DFT results

Q: What does r2SCAN give for CuCdOS in P4/nmm?
A: The N(E) within ~0.2 eV of E_F is 0.243 states/eV per atom.

Q: What does r2SCAN+D3(BJ)+SOC give for Y₃PdCu₂ intermetallic in P4/mmm?
A: The N(E) within ~0.2 eV of E_F is 0.707 states/eV per atom.

Q: What does HSE06 give for Au in Fm-3m (+3% biaxial strain in the (111) plane, other dimensions held)?
A: The N(E) within ~0.2 eV of E_F is 0.243 states/eV per atom, the mean Fermi velocity ⟨v_F⟩ is 16.09 10⁵ m/s, the strain energy per atom is 27.50 meV atom⁻¹ and the mean in-plane normal stress in the tension-positive convention is 7.417 GPa.

Task: estimate the BEEF-vdW result for Mo2AsP in Imm2.
Answer: N(E) within ~0.2 eV of E_F 0.700 states/eV per atom and mean Fermi velocity ⟨v_F⟩ 3.338 10⁵ m/s

Task: estimate the HSE06 result for Ti₃Ru₂Cu intermetallic in P4/mmm.
Answer: N(E) within ~0.2 eV of E_F 0.506 states/eV per atom

Task: estimate the WC result for TaVWRu intermetallic in P4mm (uniaxially strained by -1.5% along [110]).
Answer: N(E) within ~0.2 eV of E_F 0.524 states/eV per atom and mean Fermi velocity ⟨v_F⟩ 3.290 10⁵ m/s

Q: What does r2SCAN give for Hf₂RuPd intermetallic in Fm3̄m?
A: The N(E) within ~0.2 eV of E_F is 0.671 states/eV per atom and the mean Fermi velocity ⟨v_F⟩ is 4.882 10⁵ m/s.

Task: estimate the HISS result for β-WP₂.
Answer: N(E) within ~0.2 eV of E_F 0.131 states/eV per atom

Task: estimate the PBEsol result for Ti4SiC2As in P-6m2.
Answer: N(E) within ~0.2 eV of E_F 0.450 states/eV per atom, Hill shear modulus 98.24 GPa, Hill-averaged Young's modulus 249.0 GPa, elastic stiffness coefficient c11 261.9 GPa, elastic stiffness coefficient c12 121.6 GPa and elastic stiffness coefficient c13 135.8 GPa

Q: What does r2SCAN give for Mg₂Zr₃Cu intermetallic in P4/mmm?
A: The N(E) within ~0.2 eV of E_F is 1.057 states/eV per atom, the ħω_p (directional average) is 4.293 eV, the Drude plasma frequency for light polarized in the basal plane is 5.070 eV, the unscreened plasma frequency along c is 1.972 eV, the bulk resistivity × MFP, directional mean is 10.83 10⁻¹⁶ Ω m² and the bulk resistivity × MFP, basal plane is 7.809 10⁻¹⁶ Ω m².

Task: estimate the PBEsol result for LuWF₆ (lutetium tungsten fluoride) in Fm3̄m.
Answer: N(E) within ~0.2 eV of E_F 1.629 states/eV per atom, Hill shear modulus 25.23 GPa, Hill-averaged Young's modulus 69.70 GPa, elastic stiffness coefficient c11 260.6 GPa, elastic stiffness coefficient c12 16.25 GPa and elastic stiffness coefficient c44 0.71 GPa

Q: What does PBEsol give for La₃Mg₂Ga intermetallic in P3̄m1 (lattice parameters set to La₃In₂Ga values)?
A: The N(E) within ~0.2 eV of E_F is 0.969 states/eV per atom.